Simulation summary

Q: What does r2SCAN+rVV10 give for Ca-alloyed RP Sr4Ti3O10 (2 Sr → Ca per 2 f.u.) (lowest arrangement found, stress-free, space group Pc) (remark: not checked against measurements; the Ruddlesden-Popper cell can't hold tilts that may lower it)?
A: The maximum displacement d_max of O from its ideal site is 0.35 angstrom.

Q: What does r2SCAN+rVV10 give for perovskite SrZrO3 with 1 Si for Zr in 8 formula units (stress-free, space group R-3) (remark: not checked against measurements)?
A: The maximum displacement d_max of O from its ideal site is 0.53 angstrom.